{"formula": "Si0.5Ge0.5(100)-(2×1), with one H on each dimer atom", "case": "etch step (*Ge)2(*GeH)SiH + HF(g) → (*Ge)2SiHF + *GeH2 (HF breaking the Si-Ge dimer bond), at a site where one Si atom starts bonded to H at 1.49, Ge at 2.38, Ge at 2.39, Ge at 2.44 Å, 1.22 nm² cell", "xc": "r2SCAN+rVV10", "remark": "one random arrangement of the alloy", "ZPVE correction to the activation barrier from the adsorbed state [eV]": -0.06, "ZPE correction to the transition-state energy (vs. separated reactants) [eV]": -0.02, "ΔZPE of adsorption before reaction [eV]": 0.04, "ZPVE correction to ΔE_rxn (product relative to separated reactants) [eV]": 0.03}
{"formula": "a-SiO2, surface OH number density = 4.1 per nm²", "case": "etch step (*O)2SiF2 + HF(g) + NH3(g) → (*O)SiF3 + *OH + NH3(g) (HF breaking the Si-O back bond, with NH3 as the proton's relay; once the site has reacted with 1 HF), starting geometry around one Si atom: Si-F bonds of 1.57 and 1.58 Å, Si-O bonds of 1.59 and 1.61 Å, in a cell of 1.45 nm²", "xc": "transition-state theory on ωB97M-V//r2SCAN+rVV10 with a CCSD(T) cluster correction", "remark": "r2SCAN+rVV10 missed its lab check on barriers; a higher saddle may lie on the way; one patch of a glass that a learned potential made; one site of one small amorphous model; the products lie above the transition state; the surface is metastable, as it has a lower form", "log10(k/s⁻¹) from the adsorbed state at 25 °C": 2.4, "log10(k/s⁻¹) from the adsorbed state at 250 °C": 6.6, "log10(k/s⁻¹) from the adsorbed state at 600 °C": 8.9}
{"formula": "unimolecular decomposition of the free SiFI3 cation to F + SiI3⁺", "xc": "ωB97M-V//ωB97X-D3(BJ)", "remark": "not checked against measurements", "dissociation energy (T = 0 K) [eV]": 3.96}
{"formula": "clean AlN(10-10)", "case": "F atom (in F4W; bonded to W; F-W 1.87 Å) of reacted WF6 (split into F4W (on Al and N) and 2 × F (on Al)), adsorbed at a surface density of 1.08 × 10¹⁴ per cm²", "xc": "PBEsol ΔSCF on r2SCAN+rVV10 geometries", "remark": "not checked against measurements; other products may be lower", "ΔBE(F 1s) vs. F bonded to W in WF6(g) [eV]": -4.26}
{"formula": "monoclinic hafnium oxide", "case": "Ti–H complex (Ti_Hf–H_i), charge +1, C1 symmetry, atom: the defect's H, with 1 O, 1 Ti and 1 Hf as neighbours", "xc": "r2SCAN", "ωE (stiffest axis, all other atoms clamped) [cm⁻¹]": 3482, "ν̃_E (intermediate-stiffness axis, all other atoms fixed) [cm⁻¹]": 949, "ν̃_E (softest axis, all other atoms fixed) [cm⁻¹]": 567}
{"formula": "gaseous LaCl2(NEtMe)⁻", "case": "doublet, anion of: dichloro(ethylmethylamido)lanthanum", "xc": "ωB97X-D3(BJ)", "charge on the La atom from Hirshfeld population analysis (HPA) [e]": 0.23, "net charge on each Cl atom from Hirshfeld population analysis [e]": -0.43, "net Hirshfeld charge on the ethylmethylamide ligand [e]": -0.38, "Hirshfeld spin density on La": 0.92, "Hirshfeld atomic spin population of each Cl": 0.01, "Hirshfeld spin on the ethylmethylamide ligand": 0.05}
{"formula": "CH2NH/Ru(10-15)", "xc": "rev-vdW-DF2", "remark": "this method missed its lab check", "E_ads (negative if bound) [eV]": -2.35, "reaction energy to form it from the gases CH4, NH3 and H2 [eV]": 0.05}
{"formula": "the reaction CpH* → (Cp)* + H* on Mo(111)", "xc": "r2SCAN+rVV10//rev-vdW-DF2", "remark": "the same calculation in rev-vdW-DF2 missed its lab check", "activation barrier relative to the adsorbed reactant [eV]": 0.45, "apparent activation barrier, referenced to the gas-phase reactant [eV]": -2.14}
{"formula": "tetragonal ZrO2:Ce (P42/nmc, Ce at 12.5% of cations)", "case": "relaxed lattice parameters and positions (zero stress), one Zr28Ce4O64 SQS, no configurational averaging", "xc": "r2SCAN", "remark": "the same calculation in r2SCAN+rVV10 missed its lab check", "εr^S (static, mean)": 54.7, "minimum principal value of the static relative permittivity tensor at fixed strain": 20.5, "intermediate principal clamped static permittivity ε^S": 69.3, "ε_max^S (static, largest principal value)": 74.2}
{"formula": "MgO", "sg": "Fm-3m", "case": "As migration by the interstitial mechanism, path: the lowest for long-range travel, charge -1", "xc": "PBEsol", "remark": "not checked against measurements", "lowest eigenvalue of the saddle-point elastic dipole tensor relative to the orientation-averaged ground state (positive for lattice expansion) [eV]": -3.7, "second-largest eigenvalue of the migration dipole tensor P_sad − ⟨Pgs⟩, ground state averaged over its orientations, positive sign for dilation [eV]": -0.8, "largest principal value of the saddle-point elastic dipole tensor relative to the orientationally averaged ground-state dipole tensor (positive for lattice expansion) [eV]": 15.2}
{"formula": "nickel monoaluminide", "sg": "Pm-3m, cubic", "case": "freestanding 0.4 nm (110) film, number of atomic layers N = 2", "xc": "r2SCAN", "N(EF) [states/(eV atom)]": 0.724}
{"formula": "CO2* on Si-terminated Mo5Si3(110)", "xc": "rev-vdW-DF2", "ΔZPE of adsorption [eV]": 0, "sum of net atomic Bader charges over the adsorbate [e]": -1.28, "adsorption-induced work function shift Δφ for a surface area of 1.01 nm² per adsorbate [eV]": 0.47, "highest-frequency harmonic mode of the adsorbate [cm⁻¹]": 1734}